Computed values

Q: What does rev-vdW-DF2 give for SiH2N(C(CH3)(NCH3))(CH3) adsorbed on Co/Si-terminated CoSi2(110)?
A: The shortest adsorbate-to-substrate N–Si bond distance is 1.75 Å, the shortest adsorbate-to-substrate C–Si bond distance is 2.02 Å, the shortest adsorbate-to-substrate Si–Co bond distance is 2.25 Å, the minimum Si(ads)-Si(surf) bond distance is 2.37 Å, the shortest adsorbate-to-substrate H–Co bond distance is 1.58 Å and the longest carbon-nitrogen bond length in the adsorbate is 1.48 Å.

Q: What does rev-vdW-DF2 give for N(CH3)2 adsorbed on Si-terminated NbSi2(10-12) precovered with 5.9 C per nm² (1.53 nm² cell) (remark: the surface itself rearranges; the layer rearranges into a lower form than its reference; the search may have missed a lower arrangement of the layer; the layer is metastable)?
A: The shortest adsorbate-to-substrate N–Si bond distance is 1.74 Å, the longest carbon-hydrogen bond length in the adsorbate is 1.11 Å and the longest carbon-nitrogen bond length in the adsorbate is 1.46 Å.